First-principles data

Crystal & Space group & Case & Theory & Volume per atom [Å^3/atom] \\
\hline
AuS (gold monosulfide) & P2₁/c, no. 14 & - & DFT (PBEsol) & 19.8 \\
Sr2HfIrO6 & C2/m & - & MACE-MPA-0 (machine-learned potential) & 13.3 \\
SnCd₂Se₃S & Cm, no. 8 & +3.6% uniaxial deformation along [001] & DFT (PBEsol) & 28.3 \\
GaAlCuY & Cmc2₁, no. 36 & - & HSE06 hybrid DFT & 18.0 \\
C₂H₃InClN & P2₁/m, no. 11 & P = 0.5 GPa & rVV10 & 15.0 \\
NiPdCoFe & P2/m, no. 10 & - & EAM (force field) & 12.2 \\
Os₃YB₂ & P6/mmm, no. 191 & - & HSE06 hybrid DFT & 13.2 \\
C₂Cl₄ & P2₁/c, no. 14 & P = 2 GPa & rev-vdW-DF2 & 19.3 \\
WMo2S6 & P-6m2 & - & rev-vdW-DF2 & 18.4 \\
Cu₅Ti₃ & Cmmm, no. 65 & - & DFT (PBEsol) & 13.4 \\
spinel ZnGa2O4 & Fd-3m & +1.5% biaxial strain in the (001) plane & PET-OMAD-S (machine-learned potential) & 10.5 \\
W3GaC2 & P63/mmc & at 12 GPa & OFR2 & 11.8 \\
C₂₀H₁₆Br₄FeS₈Se₈ & P1̄, no. 2 & -0.5% uniaxial deformation along [010] & r²SCAN+D3(BJ) & 15.7 \\
HfZr2Pt4Ge4 & Immm & at 8 GPa & PET-OMat-S (machine-learned potential) & 16.7 \\
BiPd₆Zr & P4/mmm, no. 123 & - & r2SCAN meta-GGA & 16.6 \\
Co₉WVTi & R3m, no. 160 & biaxially strained by -1.2% in the (112̄0) plane & DFT (PBEsol) & 10.7 \\